DFT results

(101) orthorhombic Ti$_3$CSb surface (Imma)
functional: r2SCAN
remark: on the Ti3C2 side of (101), with the saddle 0.40 eV below the gas
barrier to splitting gaseous H2 in r2SCAN: 0 eV

hexagonal AlZr$_6$N$_4$ (P6$_3$/mmc)
functional: r2SCAN
magnetic moment: 0.00 μB/atom